Computed values

InAl₂P₂Sb [P3m1, no. 156]; DFT-PBE (remark: without LO-TO splitting); ω_max(Γ) 411 cm^-1
ordered InP₀.₅As₀.₅ [P-4m2, no. 115], at 1 GPa; DFT-PBE (remark: without LO-TO splitting); ω_max(Γ) 288 cm^-1